{"formula": "Ti₈CN₃", "sg": "C222", "xc": "DFT (PBE)", "remark": "doubtful: it includes the strain energy of another functional's geometry", "formation energy per atom [eV per atom]": -1.13}
{"formula": "Cd₃HgSe₄", "sg": "P4̄3m", "xc": "DFT (PBEsol)", "remark": "doubtful: it includes the strain energy of another functional's geometry", "formation energy per atom [eV per atom]": -0.45}
{"formula": "W₂MoS₄Se₂", "sg": "Cm", "case": "2D sheet, layer count 1", "xc": "PBE+D3(BJ)", "formation energy per atom [eV per atom]": -0.76}
{"formula": "AuCuSn₂", "sg": "P312", "xc": "r2SCAN+D3(BJ)", "formation energy per atom [eV per atom]": -0.05}
{"formula": "ZrSe₃", "sg": "P2₁/m", "case": "2D sheet, layer count 1", "xc": "rev-vdW-DF2", "formation energy per atom [eV per atom]": -1.04}
{"formula": "W₂MoSiGe₅", "sg": "C2", "xc": "SevenNet-0 (machine-learned potential)", "formation energy per atom [eV per atom]": -0.12}
{"formula": "Sn₂Si₂SSe₇", "sg": "P1", "xc": "DFT (PBEsol)", "remark": "doubtful: it includes the strain energy of another functional's geometry", "formation energy per atom [eV per atom]": -0.36}
{"formula": "SiGe₅", "sg": "P2₁", "xc": "SCAN", "formation energy per atom [eV per atom]": 0.19}
{"formula": "InH₃O₃", "sg": "P6₃/m", "xc": "SevenNet-l3i5+D3(BJ) (machine-learned potential)", "formation energy per atom [eV per atom]": -1.18, "expt.": "InH3O3 (Im-3): formation enthalpy = -895.4 kJ/mol (298 K)"}
{"formula": "Zr₂GeSiO₈", "sg": "Imm2", "xc": "MACE-MPA-0 (machine-learned potential)", "formation energy per atom [eV per atom]": -2.75}
{"formula": "Mg₅ZnO₆", "sg": "Cmmm", "xc": "r2SCAN meta-GGA", "formation energy per atom [eV per atom]": -2.80}
{"formula": "K₅Sr₂Bi₃", "sg": "I4/mmm", "xc": "vdW-DF", "formation energy per atom [eV per atom]": -0.69}
{"formula": "Sn₃ZnO₄", "sg": "Cmmm", "xc": "DFT (PBEsol)", "formation energy per atom [eV per atom]": -0.92}
{"formula": "GeBi₂Te₄", "sg": "R3m", "xc": "PET-OMat-S (machine-learned potential)", "remark": "doubtful: it includes the strain energy of another functional's geometry", "formation energy per atom [eV per atom]": -0.17, "expt.": "GeBi2Te4 (R-3m): formation enthalpy = -149.8 kJ/mol (298 K, EMF)"}
{"formula": "Hf₄TiSe₁₀", "sg": "C2/m", "case": "2D sheet, layer count 1", "xc": "r2SCAN+D3(BJ)", "formation energy per atom [eV per atom]": -1.42}
{"formula": "Sb2SSeTe", "sg": "R3m", "case": "sheet, 1 layer", "xc": "r2SCAN+D3(BJ)", "formation energy per atom [eV per atom]": -0.13}
{"formula": "Hf₃ZrS₄Te₄", "sg": "Cm", "xc": "rSCAN", "remark": "doubtful: it includes the strain energy of another functional's geometry", "formation energy per atom [eV per atom]": -1.37}
{"formula": "ZrNbB₄", "sg": "Immm", "xc": "r2SCAN meta-GGA", "remark": "doubtful: it includes the strain energy of another functional's geometry", "formation energy per atom [eV per atom]": -0.91}
{"formula": "ZnGe2O5", "sg": "Cmcm", "xc": "DFT (PBE)", "formation energy per atom [eV per atom]": -1.48}
{"formula": "Pb₃SSeTe", "sg": "Imm2", "xc": "PET-OMat-S (machine-learned potential)", "formation energy per atom [eV per atom]": -0.49}
{"formula": "InGa2Al3P6", "sg": "Cm", "xc": "DFT (PBEsol)", "formation energy per atom [eV per atom]": -0.44}
{"formula": "K₂Na₂H₄SeS₃", "sg": "Cm", "xc": "DFT (PBEsol)", "remark": "doubtful: it includes the strain energy of another functional's geometry", "formation energy per atom [eV per atom]": -0.70}
{"formula": "Li4MgHg2Ge", "sg": "R3m", "xc": "vdW-DF", "remark": "doubtful: it includes the strain energy of another functional's geometry", "formation energy per atom [eV per atom]": -0.33}
{"formula": "TaNb2C3", "sg": "P-3m1", "xc": "DFT (PBE)", "remark": "doubtful: it includes the strain energy of another functional's geometry", "formation energy per atom [eV per atom]": -0.65}